{"formula": "RbTlCdSe2", "sg": "C2/m", "xc": "PET-OMat-S+D3(BJ) (machine-learned potential)", "isotropic shear modulus μ (Hill approximation) [GPa]": 8.87, "aggregate Young's modulus Y (VRH) [GPa]": 22.60, "ν_H": 0.275, "longitudinal wave velocity of the polycrystalline aggregate [km s⁻¹]": 2.236, "v_t (polycrystal) [km s⁻¹]": 1.246, "Θ_D (elastic) [K]": 129.3}
{"formula": "ordered PbS0.5Se0.5", "sg": "Pm", "case": "point defect Se_S^{×} (site 1 of 3), 24-atom cell, μ_i = μ_i(pure element)", "xc": "PBEsol", "formation enthalpy [eV]": 0.02}